{"formula": "cubic La3ZrO", "sg": "Pm-3m", "xc": "r2SCAN+rVV10", "bulk modulus K [GPa]": 66}
{"formula": "cubic La4Zn2O", "sg": "Fd-3m", "xc": "r2SCAN+rVV10", "bulk modulus K [GPa]": 59}
{"formula": "cubic La3Ni6Ga2", "sg": "Im-3m", "xc": "r²SCAN", "bulk modulus K [GPa]": 86}
{"formula": "Ba8MgNi7F32", "sg": "P1", "xc": "r2SCAN+U", "bulk modulus K [GPa]": 62}
{"formula": "orthorhombic MgIrGa", "sg": "Pnma", "xc": "r²SCAN", "bulk modulus K [GPa]": 119}
{"formula": "tetragonal Ca2PdAg", "sg": "P4/mmm", "xc": "r²SCAN", "bulk modulus K [GPa]": 49}
{"formula": "monoclinic Lu2MoO6", "sg": "C2/c", "xc": "r²SCAN", "bulk modulus K [GPa]": 138}
{"formula": "cubic Gd4Bi3", "sg": "I-43d", "xc": "r2SCAN+rVV10", "bulk modulus K [GPa]": 63}
{"formula": "rhombohedral Mg4NiRh3", "sg": "R-3m", "xc": "r²SCAN", "bulk modulus K [GPa]": 121}
{"formula": "hexagonal Zr7Rh3", "sg": "P6_3mc", "xc": "r²SCAN", "bulk modulus K [GPa]": 113}
{"formula": "tetragonal HfPd4Au4", "sg": "I4/mmm", "xc": "r²SCAN", "bulk modulus K [GPa]": 169}
{"formula": "PrCuSe2", "sg": "P21/c", "xc": "r²SCAN", "bulk modulus K [GPa]": 66}
{"formula": "monoclinic MgZr5N6", "sg": "C2/m", "xc": "r²SCAN", "bulk modulus K [GPa]": 245}
{"formula": "rhombohedral Ca2Ni7", "sg": "R-3m", "xc": "r²SCAN", "bulk modulus K [GPa]": 122}
{"formula": "cuspidine-type La4Ga2O9", "xc": "r²SCAN", "bulk modulus K [GPa]": 116}
{"formula": "orthorhombic Zr3TiN4", "sg": "Cmmm", "xc": "r²SCAN", "bulk modulus K [GPa]": 265}